Calculated properties

- Ruddlesden–Popper V2Sr3O7, +1% uniaxial strain parallel to [001]: DFT-PBEsol average volume per atom 12.2 Å³ per atom
- copper thallium indium selenide (Cu2TlInSe4) [I-4], -2.4% uniaxial strain parallel to [001]: PET-OMAD-S (machine-learned potential) average volume per atom 24.5 Å³ per atom